DFT results

| Crystal | System | Functional | Remark | E^f at E_F of the metal electrode, vs. N2 and O2 molecules [eV] |
|---|---|---|---|---|
| N substituting for O in amorphous Al2O3 sandwiched between Ru(0001) electrodes | at interface 1, 1.4 Å away from the last atomic plane of the electrode, bonded to 2×Al and 1×Ru, 10.5×10¹³ cm⁻² | GGA-PBEsol | one site in one model; the defect moves or rebonds away from this site; not checked against measurements | 2.08 |